Relaxed structures from a DFT study of the reaction S-H* + WF6 → S-WF5* + HF (first ligand exchange) on Ge(100)-(2×1), with one SH and one H on each dimer, and every SH on the same side of the row

They can include metastable forms and reference structures, such as a clean host or a free molecule. Learned potentials proposed many of the starting structures, and made any amorphous part.

A slab (F6Ge56H24S4W), relaxed in r2SCAN+rVV10 with the first 32 atoms held:
91
Lattice="11.3135 0 0 0 11.3135 0 0 0 27.5" pbc="T T F"
H 3.677 0.849 6.008
H 9.332 0.846 6.002
H 4.809 1.98 6.006
H 10.468 1.982 6.001
H 0.847 3.673 6.001
H 6.505 3.678 6.008
H 1.982 4.81 6.002
H 7.637 4.81 6.006
H 3.674 6.501 6
H 9.333 6.506 6.008
H 4.812 7.637 6.001
H 10.465 7.64 6.005
H 0.85 9.334 6.009
H 6.503 9.33 6.001
H 1.98 10.467 6.006
H 7.641 10.466 6
Ge 2.828 0 6.938
Ge 8.485 0 6.938
Ge 0 2.828 6.938
Ge 5.657 2.828 6.938
Ge 2.828 5.657 6.938
Ge 8.485 5.657 6.938
Ge 0 8.485 6.938
Ge 5.657 8.485 6.938
Ge 1.414 1.414 8.353
Ge 7.071 1.414 8.353
Ge 4.243 4.243 8.353
Ge 9.899 4.243 8.353
Ge 1.414 7.071 8.353
Ge 7.071 7.071 8.353
Ge 4.243 9.899 8.353
Ge 9.899 9.899 8.353
Ge 11.292 0.02 9.761
Ge 8.507 2.807 9.758
Ge 2.806 2.853 9.76
Ge 0.023 5.634 9.758
Ge 5.632 5.678 9.759
Ge 2.847 8.466 9.758
Ge 8.466 8.507 9.76
Ge 5.676 11.294 9.758
Ge 4.243 1.419 11.086
Ge 7.067 4.239 11.084
Ge 9.906 7.072 11.087
Ge 1.415 9.898 11.092
Ge 7.071 9.901 11.248
Ge 9.9 1.415 11.252
Ge 1.414 4.245 11.256
Ge 4.234 7.069 11.251
Ge 8.49 5.65 12.44
Ge 2.833 0.003 12.451
Ge 5.662 2.823 12.459
Ge 0.015 8.471 12.462
Ge 8.481 0.005 12.707
Ge -0.001 2.831 12.713
Ge 2.822 5.661 12.722
Ge 5.647 8.49 12.697
Ge 1.494 1.34 14.005
Ge 6.991 1.483 14.018
Ge 4.313 4.162 14.005
Ge 9.821 4.325 14.004
Ge 7.146 6.999 13.975
Ge 1.338 7.144 14.046
Ge 9.978 9.825 13.985
Ge 4.17 9.985 13.999
Ge 6.216 5.11 15.235
Ge 9.003 7.966 15.241
Ge 5.136 0.515 15.281
Ge 3.363 2.291 15.273
Ge 7.978 3.336 15.269
Ge 10.767 6.182 15.278
Ge 2.315 9.028 15.265
Ge 0.527 10.785 15.258
H 5.498 0.142 16.725
H 8.328 3.001 16.726
H 11.064 5.784 16.727
H 2.73 8.731 16.711
H 5.024 6.648 17.152
S 11.295 0.164 17.313
S 2.723 2.834 17.349
S 8.41 8.702 17.275
S 5.821 5.594 17.412
F 2.367 6.143 17.406
H 3.757 3.684 17.532
H 7.785 7.555 17.618
H 10.774 10.292 17.688
F 0.816 7.896 18.502
W 1.948 6.591 19.146
F 3.356 7.781 19.137
F 0.56 5.392 19.151
F 3.078 5.274 19.751
F 1.555 7.091 20.868

A slab (F6Ge56H24S4W), relaxed in r2SCAN+rVV10 with the first 32 atoms held:
91
Lattice="11.3135 0 0 0 11.3135 0 0 0 27.5" pbc="T T F"
H 3.677 0.849 6.008
H 9.332 0.846 6.002
H 4.809 1.98 6.006
H 10.468 1.982 6.001
H 0.847 3.673 6.001
H 6.505 3.678 6.008
H 1.982 4.81 6.002
H 7.637 4.81 6.006
H 3.674 6.501 6
H 9.333 6.506 6.008
H 4.812 7.637 6.001
H 10.465 7.64 6.005
H 0.85 9.334 6.009
H 6.503 9.33 6.001
H 1.98 10.467 6.006
H 7.641 10.466 6
Ge 2.828 0 6.938
Ge 8.485 0 6.938
Ge 0 2.828 6.938
Ge 5.657 2.828 6.938
Ge 2.828 5.657 6.938
Ge 8.485 5.657 6.938
Ge 0 8.485 6.938
Ge 5.657 8.485 6.938
Ge 1.414 1.414 8.353
Ge 7.071 1.414 8.353
Ge 4.243 4.243 8.353
Ge 9.899 4.243 8.353
Ge 1.414 7.071 8.353
Ge 7.071 7.071 8.353
Ge 4.243 9.899 8.353
Ge 9.899 9.899 8.353
Ge 11.289 0.023 9.761
Ge 8.507 2.806 9.757
Ge 2.809 2.85 9.762
Ge 0.024 5.634 9.757
Ge 5.634 5.676 9.762
Ge 2.848 8.464 9.757
Ge 8.463 8.51 9.759
Ge 5.677 11.294 9.758
Ge 4.246 1.415 11.092
Ge 7.071 4.237 11.088
Ge 9.904 7.074 11.079
Ge 1.414 9.9 11.085
Ge 9.897 1.417 11.256
Ge 1.416 4.243 11.254
Ge 4.236 7.068 11.251
Ge 7.068 9.903 11.252
Ge 8.496 5.653 12.439
Ge 5.67 2.817 12.464
Ge 0.01 8.476 12.45
Ge 2.83 11.309 12.45
Ge 8.474 0.009 12.714
Ge -0.001 2.834 12.713
Ge 2.823 5.66 12.72
Ge 5.644 8.49 12.703
Ge 1.495 1.338 13.997
Ge 6.989 1.483 14.042
Ge 4.32 4.158 14
Ge 9.828 4.333 14.005
Ge 7.149 6.997 13.973
Ge 1.331 7.15 14.027
Ge 9.975 9.823 13.977
Ge 4.157 9.977 14.009
Ge 6.215 5.117 15.243
Ge 9.006 7.967 15.242
Ge 5.121 0.507 15.291
Ge 3.35 2.304 15.277
Ge 7.991 3.346 15.275
Ge 10.783 6.184 15.289
Ge 2.297 9.017 15.279
Ge 0.514 10.794 15.256
H 5.477 0.057 16.712
H 8.412 3.023 16.713
H 11.139 5.816 16.737
H 2.67 8.652 16.727
H 5.108 6.818 17.069
S 11.237 0.24 17.276
S 2.62 2.966 17.29
S 8.389 8.756 17.252
H 3.598 3.885 17.442
S 5.759 5.684 17.39
H 10.594 10.425 17.639
F 5.928 2.526 17.673
H 7.834 7.594 17.659
F 7.694 0.923 18.688
F 5.199 0.648 19.34
W 6.406 2.031 19.392
F 7.619 3.415 19.424
F 5.104 3.147 20.052
F 6.901 1.557 21.095

A slab (F6Ge56H24S4W), relaxed in r2SCAN+rVV10 with the first 32 atoms held:
91
Lattice="11.3135 0 0 0 11.3135 0 0 0 27.5" pbc="T T F"
H 3.677 0.849 6.008
H 9.332 0.846 6.002
H 4.809 1.98 6.006
H 10.468 1.982 6.001
H 0.847 3.673 6.001
H 6.505 3.678 6.008
H 1.982 4.81 6.002
H 7.637 4.81 6.006
H 3.674 6.501 6
H 9.333 6.506 6.008
H 4.812 7.637 6.001
H 10.465 7.64 6.005
H 0.85 9.334 6.009
H 6.503 9.33 6.001
H 1.98 10.467 6.006
H 7.641 10.466 6
Ge 2.828 0 6.938
Ge 8.485 0 6.938
Ge 0 2.828 6.938
Ge 5.657 2.828 6.938
Ge 2.828 5.657 6.938
Ge 8.485 5.657 6.938
Ge 0 8.485 6.938
Ge 5.657 8.485 6.938
Ge 1.414 1.414 8.353
Ge 7.071 1.414 8.353
Ge 4.243 4.243 8.353
Ge 9.899 4.243 8.353
Ge 1.414 7.071 8.353
Ge 7.071 7.071 8.353
Ge 4.243 9.899 8.353
Ge 9.899 9.899 8.353
Ge 11.294 0.021 9.761
Ge 2.807 2.847 9.76
Ge 8.506 2.81 9.759
Ge 0.02 5.635 9.758
Ge 5.636 5.68 9.761
Ge 2.851 8.465 9.759
Ge 8.46 8.507 9.759
Ge 5.678 11.29 9.757
Ge 4.241 1.407 11.085
Ge 7.073 4.249 11.09
Ge 9.892 7.067 11.084
Ge 1.419 9.9 11.09
Ge 9.9 1.416 11.25
Ge 1.413 4.241 11.25
Ge 4.245 7.075 11.255
Ge 7.066 9.896 11.255
Ge 5.66 2.823 12.441
Ge 11.312 8.478 12.439
Ge 8.486 5.658 12.466
Ge 2.84 11.304 12.465
Ge 8.479 0.004 12.703
Ge 11.311 2.831 12.713
Ge 2.825 5.661 12.702
Ge 5.654 8.487 12.727
Ge 1.495 1.339 14.002
Ge 6.985 1.487 14
Ge 4.31 4.157 13.983
Ge 9.829 4.325 14.019
Ge 7.148 6.997 14.027
Ge 1.323 7.139 13.996
Ge 9.966 9.814 13.982
Ge 4.172 9.979 14.041
Ge 6.192 5.092 15.249
Ge 0.534 10.763 15.239
Ge 5.133 0.543 15.283
Ge 3.348 2.309 15.274
Ge 7.971 3.334 15.263
Ge 10.794 6.18 15.286
Ge 9.023 7.96 15.278
Ge 2.292 8.99 15.256
H 5.552 0.227 16.722
H 8.312 2.975 16.72
H 11.176 5.819 16.728
H 2.574 8.589 16.71
H 4.664 6.286 17.148
H 10.398 0.729 17.153
S 2.668 2.904 17.317
S 8.427 8.574 17.344
S 5.703 5.473 17.416
F 5.191 8.845 17.393
S 0.098 11.194 17.407
H 3.734 3.713 17.517
H 9.52 9.354 17.512
F 3.537 10.525 18.438
F 3.474 8.009 19.136
W 4.762 9.33 19.122
F 6.064 10.625 19.103
F 5.973 8.122 19.783
F 4.272 9.817 20.823

A slab (F6Ge56H24S4W), relaxed in r2SCAN+rVV10 with the first 32 atoms held:
91
Lattice="11.3135 0 0 0 11.3135 0 0 0 27.5" pbc="T T F"
H 3.677 0.849 6.008
H 9.332 0.846 6.002
H 4.809 1.98 6.006
H 10.468 1.982 6.001
H 0.847 3.673 6.001
H 6.505 3.678 6.008
H 1.982 4.81 6.002
H 7.637 4.81 6.006
H 3.674 6.502 6
H 9.333 6.506 6.008
H 4.812 7.638 6.001
H 10.465 7.64 6.005
H 0.85 9.334 6.009
H 6.503 9.33 6.001
H 1.98 10.467 6.006
H 7.641 10.466 6
Ge 2.828 0 6.938
Ge 8.485 0 6.938
Ge 0 2.828 6.938
Ge 5.657 2.828 6.938
Ge 2.828 5.657 6.938
Ge 8.485 5.657 6.938
Ge 0 8.485 6.938
Ge 5.657 8.485 6.938
Ge 1.414 1.414 8.353
Ge 7.071 1.414 8.353
Ge 4.243 4.243 8.353
Ge 9.899 4.243 8.353
Ge 1.414 7.071 8.353
Ge 7.071 7.071 8.353
Ge 4.243 9.899 8.353
Ge 9.899 9.899 8.353
Ge 11.292 0.02 9.762
Ge 8.506 2.807 9.758
Ge 2.806 2.853 9.76
Ge 0.023 5.634 9.758
Ge 5.632 5.678 9.76
Ge 2.847 8.465 9.758
Ge 8.466 8.506 9.76
Ge 5.677 11.294 9.758
Ge 4.243 1.419 11.087
Ge 7.067 4.239 11.085
Ge 9.906 7.072 11.087
Ge 1.415 9.898 11.092
Ge 7.071 9.901 11.248
Ge 9.9 1.416 11.252
Ge 1.414 4.245 11.256
Ge 4.234 7.069 11.251
Ge 8.49 5.649 12.441
Ge 2.833 0.002 12.451
Ge 5.662 2.823 12.459
Ge 0.015 8.472 12.462
Ge 8.481 0.005 12.706
Ge -0.001 2.832 12.714
Ge 2.821 5.662 12.722
Ge 5.646 8.49 12.698
Ge 1.494 1.339 14.003
Ge 6.992 1.482 14.017
Ge 4.313 4.162 14.006
Ge 9.822 4.325 14.006
Ge 7.144 6.998 13.975
Ge 1.338 7.146 14.046
Ge 9.978 9.826 13.983
Ge 4.17 9.984 14.002
Ge 6.216 5.108 15.236
Ge 9.003 7.967 15.239
Ge 5.137 0.515 15.281
Ge 3.363 2.289 15.271
Ge 7.978 3.335 15.269
Ge 10.767 6.184 15.28
Ge 2.312 9.028 15.269
Ge 0.525 10.787 15.259
H 5.498 0.145 16.726
H 8.327 3 16.727
H 11.062 5.792 16.731
H 2.723 8.728 16.716
H 5.031 6.641 17.162
S 11.289 0.174 17.311
S 2.718 2.824 17.347
S 8.414 8.713 17.271
S 5.828 5.586 17.414
F 2.363 6.132 17.4
H 3.767 3.652 17.547
H 7.816 7.559 17.637
H 10.725 10.317 17.673
F 0.847 7.884 18.554
F 0.565 5.369 19.148
F 3.394 7.721 19.15
W 1.969 6.551 19.153
F 3.085 5.207 19.723
F 1.604 7.019 20.89

A slab (Ge56H24S4), relaxed in r2SCAN+rVV10 with the first 32 atoms held:
84
Lattice="11.3135 0 0 0 11.3135 0 0 0 27.5" pbc="T T F"
H 3.677 0.849 6.008
H 9.332 0.846 6.002
H 4.809 1.98 6.006
H 10.468 1.982 6.001
H 0.847 3.673 6.001
H 6.505 3.678 6.008
H 1.982 4.81 6.002
H 7.637 4.81 6.006
H 3.674 6.502 6
H 9.333 6.506 6.008
H 4.812 7.638 6.001
H 10.465 7.64 6.005
H 0.85 9.334 6.009
H 6.503 9.33 6.001
H 1.98 10.467 6.006
H 7.641 10.466 6
Ge 2.828 0 6.938
Ge 8.485 0 6.938
Ge 0 2.828 6.938
Ge 5.657 2.828 6.938
Ge 2.828 5.657 6.938
Ge 8.485 5.657 6.938
Ge 0 8.485 6.938
Ge 5.657 8.485 6.938
Ge 1.414 1.414 8.353
Ge 7.071 1.414 8.353
Ge 4.243 4.243 8.353
Ge 9.899 4.243 8.353
Ge 1.414 7.071 8.353
Ge 7.071 7.071 8.353
Ge 4.243 9.899 8.353
Ge 9.899 9.899 8.353
Ge 11.291 0.021 9.762
Ge 8.507 2.806 9.757
Ge 2.806 2.851 9.76
Ge 0.021 5.637 9.757
Ge 5.635 5.679 9.761
Ge 2.848 8.466 9.757
Ge 8.464 8.507 9.762
Ge 5.68 11.291 9.757
Ge 4.243 1.411 11.083
Ge 7.075 4.241 11.084
Ge 9.902 7.071 11.089
Ge 1.413 9.897 11.09
Ge 9.895 1.414 11.255
Ge 1.411 4.246 11.25
Ge 4.24 7.077 11.251
Ge 7.071 9.9 11.255
Ge 5.666 2.818 12.445
Ge 8.494 5.648 12.452
Ge 0.007 8.477 12.459
Ge 2.837 11.306 12.45
Ge 8.48 0.003 12.718
Ge 11.306 2.836 12.707
Ge 2.82 5.668 12.706
Ge 5.648 8.494 12.712
Ge 1.488 1.338 13.98
Ge 6.985 1.488 14.019
Ge 4.317 4.167 13.973
Ge 9.829 4.327 14.021
Ge 7.151 7 13.985
Ge 1.334 7.147 14.027
Ge 9.977 9.819 13.999
Ge 4.164 9.985 14.024
Ge 3.344 2.314 15.239
Ge 6.206 5.106 15.228
Ge 5.123 0.535 15.29
Ge 7.976 3.339 15.271
Ge 10.79 6.181 15.295
Ge 9.008 7.959 15.265
Ge 2.302 9.016 15.28
Ge 0.525 10.794 15.257
H 5.495 0.171 16.735
H 8.313 2.993 16.728
H 11.157 5.809 16.739
H 2.668 8.655 16.73
H 4.76 6.416 17.148
S 2.573 2.948 17.249
S 11.106 0.053 17.292
S 8.385 8.653 17.297
S 5.738 5.528 17.404
H 7.577 7.59 17.506
H 0.927 0.688 17.645
H 3.715 3.572 17.609

A slab (F5Ge56H23S4W), relaxed in r2SCAN+rVV10 with the first 32 atoms held:
89
Lattice="11.3135 0 0 0 11.3135 0 0 0 27.5" pbc="T T F"
H 3.677 0.849 6.008
H 9.332 0.846 6.002
H 4.809 1.98 6.006
H 10.468 1.982 6.001
H 0.847 3.673 6.001
H 6.505 3.678 6.008
H 1.982 4.81 6.002
H 7.637 4.81 6.006
H 3.674 6.501 6
H 9.333 6.506 6.008
H 4.812 7.637 6.001
H 10.465 7.64 6.005
H 0.85 9.334 6.009
H 6.503 9.33 6.001
H 1.98 10.467 6.006
H 7.641 10.466 6
Ge 2.828 0 6.938
Ge 8.485 0 6.938
Ge 0 2.828 6.938
Ge 5.657 2.828 6.938
Ge 2.828 5.657 6.938
Ge 8.485 5.657 6.938
Ge 0 8.485 6.938
Ge 5.657 8.485 6.938
Ge 1.414 1.414 8.353
Ge 7.071 1.414 8.353
Ge 4.243 4.243 8.353
Ge 9.899 4.243 8.353
Ge 1.414 7.071 8.353
Ge 7.071 7.071 8.353
Ge 4.243 9.899 8.353
Ge 9.899 9.899 8.353
Ge 11.293 0.021 9.764
Ge 8.51 2.805 9.756
Ge 2.806 2.851 9.762
Ge 0.022 5.635 9.756
Ge 5.633 5.68 9.761
Ge 2.847 8.467 9.757
Ge 8.462 8.508 9.762
Ge 5.677 11.293 9.756
Ge 4.238 1.408 11.087
Ge 7.074 4.24 11.08
Ge 9.906 7.074 11.085
Ge 1.417 9.899 11.093
Ge 9.899 1.416 11.257
Ge 1.409 4.244 11.255
Ge 4.237 7.075 11.251
Ge 7.067 9.903 11.252
Ge 5.669 2.815 12.443
Ge 8.5 5.644 12.443
Ge 0.01 8.477 12.458
Ge 2.836 11.305 12.463
Ge 8.477 0.005 12.712
Ge 11.311 2.832 12.719
Ge 2.814 5.673 12.71
Ge 5.639 8.499 12.71
Ge 1.492 1.335 14.001
Ge 6.986 1.489 14.021
Ge 4.296 4.148 13.966
Ge 9.822 4.326 14.024
Ge 7.162 7.014 13.966
Ge 1.335 7.156 14.037
Ge 9.976 9.825 13.987
Ge 4.158 9.979 14.039
Ge 6.204 5.105 15.169
Ge 5.137 0.523 15.3
Ge 3.357 2.291 15.272
Ge 7.991 3.319 15.295
Ge 10.794 6.175 15.3
Ge 9.028 7.955 15.258
Ge 2.293 9.019 15.302
Ge 0.512 10.797 15.274
H 5.505 0.17 16.746
H 8.376 2.929 16.72
H 2.659 8.649 16.746
H 11.142 5.82 16.75
S 5.324 5.999 17.091
S 11.222 0.21 17.295
S 2.618 2.852 17.301
S 8.46 8.716 17.289
H 10.42 10.463 17.536
H 3.846 3.078 17.802
H 8.475 7.508 17.881
F 8.064 5.221 17.972
F 6.178 3.322 18.083
W 6.415 5.017 18.851
F 6.7 6.611 19.741
F 4.876 4.805 19.846
F 7.404 4.108 20.153

A slab (F5Ge56H23S4W), relaxed in r2SCAN+rVV10 with the first 32 atoms held:
89
Lattice="11.3135 0 0 0 11.3135 0 0 0 27.5" pbc="T T F"
H 3.677 0.849 6.008
H 9.332 0.846 6.002
H 4.809 1.98 6.006
H 10.468 1.982 6.001
H 0.847 3.673 6.001
H 6.505 3.678 6.008
H 1.982 4.81 6.002
H 7.637 4.81 6.006
H 3.674 6.501 6
H 9.333 6.506 6.008
H 4.812 7.637 6.001
H 10.465 7.64 6.005
H 0.85 9.334 6.009
H 6.503 9.33 6.001
H 1.98 10.467 6.006
H 7.641 10.466 6
Ge 2.828 0 6.938
Ge 8.485 0 6.938
Ge 0 2.828 6.938
Ge 5.657 2.828 6.938
Ge 2.828 5.657 6.938
Ge 8.485 5.657 6.938
Ge 0 8.485 6.938
Ge 5.657 8.485 6.938
Ge 1.414 1.414 8.353
Ge 7.071 1.414 8.353
Ge 4.243 4.243 8.353
Ge 9.899 4.243 8.353
Ge 1.414 7.071 8.353
Ge 7.071 7.071 8.353
Ge 4.243 9.899 8.353
Ge 9.899 9.899 8.353
Ge 11.293 0.021 9.763
Ge 8.508 2.806 9.756
Ge 2.806 2.851 9.761
Ge 0.021 5.635 9.756
Ge 5.634 5.68 9.762
Ge 2.849 8.465 9.757
Ge 8.462 8.507 9.761
Ge 5.679 11.29 9.754
Ge 4.242 1.408 11.081
Ge 7.076 4.243 11.084
Ge 9.905 7.074 11.086
Ge 1.419 9.899 11.09
Ge 9.896 1.416 11.253
Ge 1.409 4.246 11.252
Ge 4.24 7.076 11.253
Ge 7.066 9.9 11.253
Ge 5.673 2.811 12.439
Ge 8.499 5.65 12.451
Ge 0.013 8.476 12.455
Ge 2.842 11.305 12.456
Ge 8.475 0.004 12.708
Ge 11.306 2.836 12.711
Ge 2.815 5.671 12.71
Ge 5.641 8.497 12.717
Ge 1.495 1.342 13.981
Ge 6.986 1.486 14.021
Ge 4.303 4.147 13.959
Ge 9.824 4.326 14.023
Ge 7.161 7.014 13.984
Ge 1.335 7.153 14.036
Ge 9.972 9.82 13.981
Ge 4.163 9.987 14.039
Ge 6.205 5.096 15.18
Ge 0.519 10.8 15.244
Ge 5.131 0.533 15.304
Ge 3.351 2.308 15.265
Ge 7.996 3.314 15.292
Ge 10.796 6.172 15.302
Ge 9.036 7.957 15.266
Ge 2.297 9.02 15.296
H 5.5 0.176 16.749
H 8.389 2.923 16.713
H 2.651 8.664 16.746
H 11.147 5.817 16.751
S 5.298 5.942 17.103
S 11.258 0.305 17.247
S 2.778 3.109 17.269
S 8.532 8.761 17.295
H 2.143 1.985 17.658
H 10.689 10.477 17.687
F 8.086 5.273 17.911
H 8.407 7.556 17.879
F 6.309 3.313 18.142
W 6.473 5.026 18.852
F 6.756 6.659 19.682
F 4.974 4.824 19.898
F 7.537 4.215 20.161

A slab (F5Ge56H23S4W), relaxed in r2SCAN+rVV10 with the first 32 atoms held:
89
Lattice="11.3135 0 0 0 11.3135 0 0 0 27.5" pbc="T T F"
H 3.677 0.849 6.008
H 9.332 0.846 6.002
H 4.809 1.98 6.006
H 10.468 1.982 6.001
H 0.847 3.673 6.001
H 6.505 3.678 6.008
H 1.982 4.81 6.002
H 7.637 4.81 6.006
H 3.674 6.501 6
H 9.333 6.506 6.008
H 4.812 7.637 6.001
H 10.465 7.64 6.005
H 0.85 9.334 6.009
H 6.503 9.33 6.001
H 1.98 10.467 6.006
H 7.641 10.466 6
Ge 2.828 0 6.938
Ge 8.485 0 6.938
Ge 0 2.828 6.938
Ge 5.657 2.828 6.938
Ge 2.828 5.657 6.938
Ge 8.485 5.657 6.938
Ge 0 8.485 6.938
Ge 5.657 8.485 6.938
Ge 1.414 1.414 8.353
Ge 7.071 1.414 8.353
Ge 4.243 4.243 8.353
Ge 9.899 4.243 8.353
Ge 1.414 7.071 8.353
Ge 7.071 7.071 8.353
Ge 4.243 9.899 8.353
Ge 9.899 9.899 8.353
Ge 11.294 0.025 9.756
Ge 2.808 2.85 9.762
Ge 8.506 2.809 9.759
Ge 0.024 5.634 9.761
Ge 5.631 5.676 9.756
Ge 2.847 8.466 9.758
Ge 8.465 8.505 9.759
Ge 5.678 11.293 9.76
Ge 4.243 1.416 11.095
Ge 7.066 4.244 11.086
Ge 9.903 7.072 11.088
Ge 1.411 9.903 11.088
Ge 9.912 1.424 11.246
Ge 4.228 7.056 11.245
Ge 7.071 9.897 11.248
Ge 1.42 4.242 11.26
Ge 8.491 5.647 12.445
Ge 5.659 2.828 12.466
Ge 0.01 8.481 12.453
Ge 2.834 11.309 12.462
Ge 8.503 0.005 12.685
Ge 0.001 2.844 12.725
Ge 2.813 5.66 12.735
Ge 5.641 8.469 12.682
Ge 1.477 1.329 14.026
Ge 7.03 1.487 13.986
Ge 4.329 4.187 14.04
Ge 9.83 4.341 14.021
Ge 7.136 6.995 13.969
Ge 1.315 7.146 14.034
Ge 9.987 9.84 13.982
Ge 4.159 9.937 13.995
Ge 5.215 0.44 15.22
Ge 3.456 2.207 15.203
Ge 8.972 8.003 15.223
Ge 7.995 3.331 15.269
Ge 6.242 5.11 15.272
Ge 10.731 6.234 15.272
Ge 2.305 8.993 15.289
Ge 0.537 10.771 15.292
H 5.532 0.126 16.686
H 8.344 2.969 16.72
F 2.453 5.173 16.7
H 11.009 5.942 16.738
H 2.686 8.634 16.733
F 0.511 3.477 16.972
H 11.197 1.303 17.132
H 4.836 6.325 17.269
S 8.366 8.708 17.252
S 5.892 5.511 17.45
S 0.029 11.307 17.403
S 3.274 2.375 17.478
H 7.624 7.606 17.503
W 1.891 4.066 18.111
F 0.717 5.464 18.587
F 3.129 4.839 19.241
F 1.2 3.079 19.506

A slab (F5Ge56H23S4W), relaxed in r2SCAN+rVV10 with the first 32 atoms held:
89
Lattice="11.3135 0 0 0 11.3135 0 0 0 27.5" pbc="T T F"
H 3.677 0.849 6.008
H 9.332 0.846 6.002
H 4.809 1.98 6.006
H 10.468 1.982 6.001
H 0.847 3.673 6.001
H 6.505 3.678 6.008
H 1.982 4.81 6.002
H 7.637 4.81 6.006
H 3.674 6.502 6
H 9.333 6.506 6.008
H 4.812 7.638 6.001
H 10.465 7.64 6.005
H 0.85 9.334 6.009
H 6.503 9.33 6.001
H 1.98 10.467 6.006
H 7.641 10.466 6
Ge 2.828 0 6.938
Ge 8.485 0 6.938
Ge 0 2.828 6.938
Ge 5.657 2.828 6.938
Ge 2.828 5.657 6.938
Ge 8.485 5.657 6.938
Ge 0 8.485 6.938
Ge 5.657 8.485 6.938
Ge 1.414 1.414 8.353
Ge 7.071 1.414 8.353
Ge 4.243 4.243 8.353
Ge 9.899 4.243 8.353
Ge 1.414 7.071 8.353
Ge 7.071 7.071 8.353
Ge 4.243 9.899 8.353
Ge 9.899 9.899 8.353
Ge 11.288 0.019 9.757
Ge 2.809 2.848 9.758
Ge 8.505 2.808 9.758
Ge 0.019 5.638 9.761
Ge 5.638 5.683 9.757
Ge 2.848 8.466 9.758
Ge 8.464 8.505 9.764
Ge 5.68 11.289 9.762
Ge 4.244 1.41 11.087
Ge 7.07 4.248 11.087
Ge 9.897 7.071 11.1
Ge 1.409 9.9 11.087
Ge 9.886 1.399 11.246
Ge 1.415 4.243 11.246
Ge 4.258 7.087 11.246
Ge 7.072 9.894 11.262
Ge 5.669 2.822 12.445
Ge 2.835 11.298 12.448
Ge 8.485 5.654 12.47
Ge 0.003 8.481 12.468
Ge 11.302 2.814 12.68
Ge 2.845 5.672 12.68
Ge 5.655 8.5 12.739
Ge 8.468 11.312 12.731
Ge 1.475 1.332 13.964
Ge 6.973 1.485 14.027
Ge 4.324 4.184 13.965
Ge 9.823 4.28 13.991
Ge 7.128 6.985 14.047
Ge 1.377 7.152 13.995
Ge 9.987 9.841 14.034
Ge 4.163 9.995 14.037
Ge 3.313 2.344 15.203
Ge 10.875 6.096 15.22
Ge 9.112 7.858 15.207
Ge 5.078 0.58 15.273
Ge 7.982 3.316 15.281
Ge 6.205 5.072 15.279
Ge 2.315 9.008 15.293
Ge 0.546 10.794 15.285
H 5.358 0.307 16.743
H 8.341 2.973 16.733
H 11.19 5.777 16.686
H 2.672 8.632 16.738
F 6.127 8.852 16.733
F 7.851 10.758 16.86
S 2.543 2.952 17.216
S 11.134 0.049 17.318
H 4.981 6.481 17.267
S 5.782 5.416 17.454
S 8.95 8.015 17.484
H 3.677 3.594 17.572
H 1.001 0.572 17.707
W 7.29 9.455 18.082
F 5.921 10.657 18.579
F 6.534 8.254 19.265
F 8.306 10.187 19.432

A slab (F5Ge56H23S4W), relaxed in r2SCAN+rVV10 with the first 32 atoms held:
89
Lattice="11.3135 0 0 0 11.3135 0 0 0 27.5" pbc="T T F"
H 3.677 0.849 6.008
H 9.332 0.846 6.002
H 4.809 1.98 6.006
H 10.468 1.982 6.001
H 0.847 3.673 6.001
H 6.505 3.678 6.008
H 1.982 4.81 6.002
H 7.637 4.81 6.006
H 3.674 6.502 6
H 9.333 6.506 6.008
H 4.812 7.638 6.001
H 10.465 7.64 6.005
H 0.85 9.334 6.009
H 6.503 9.33 6.001
H 1.98 10.467 6.006
H 7.641 10.466 6
Ge 2.828 0 6.938
Ge 8.485 0 6.938
Ge 0 2.828 6.938
Ge 5.657 2.828 6.938
Ge 2.828 5.657 6.938
Ge 8.485 5.657 6.938
Ge 0 8.485 6.938
Ge 5.657 8.485 6.938
Ge 1.414 1.414 8.353
Ge 7.071 1.414 8.353
Ge 4.243 4.243 8.353
Ge 9.899 4.243 8.353
Ge 1.414 7.071 8.353
Ge 7.071 7.071 8.353
Ge 4.243 9.899 8.353
Ge 9.899 9.899 8.353
Ge 11.288 0.019 9.756
Ge 2.809 2.848 9.758
Ge 8.505 2.808 9.758
Ge 0.019 5.637 9.761
Ge 5.637 5.683 9.756
Ge 2.849 8.466 9.758
Ge 8.464 8.505 9.764
Ge 5.68 11.289 9.761
Ge 4.243 1.41 11.086
Ge 7.069 4.248 11.085
Ge 9.897 7.071 11.099
Ge 1.409 9.9 11.086
Ge 9.886 1.399 11.245
Ge 1.416 4.243 11.245
Ge 4.258 7.087 11.246
Ge 7.071 9.893 11.262
Ge 5.669 2.822 12.443
Ge 2.835 11.298 12.448
Ge 8.485 5.654 12.469
Ge 0.004 8.481 12.466
Ge 11.303 2.813 12.678
Ge 2.845 5.672 12.68
Ge 5.655 8.499 12.74
Ge 8.468 11.311 12.728
Ge 1.475 1.332 13.963
Ge 6.973 1.484 14.023
Ge 4.325 4.183 13.965
Ge 9.824 4.28 13.987
Ge 7.129 6.983 14.047
Ge 1.378 7.152 13.995
Ge 9.987 9.84 14.031
Ge 4.163 9.995 14.038
Ge 3.313 2.343 15.202
Ge 10.876 6.094 15.218
Ge 9.113 7.857 15.205
Ge 5.079 0.581 15.271
Ge 7.985 3.314 15.276
Ge 6.208 5.068 15.278
Ge 2.314 9.009 15.294
Ge 0.544 10.795 15.284
H 5.361 0.314 16.742
H 8.347 2.966 16.725
H 11.19 5.775 16.684
H 2.676 8.631 16.738
F 6.123 8.805 16.705
F 7.805 10.746 16.876
S 2.541 2.95 17.215
S 11.12 0.051 17.312
H 4.981 6.451 17.287
S 5.793 5.391 17.457
S 8.946 8.015 17.482
H 3.68 3.579 17.579
H 0.985 0.572 17.71
W 7.255 9.419 18.076
F 5.842 10.576 18.558
F 6.518 8.194 19.248
F 8.237 10.167 19.442
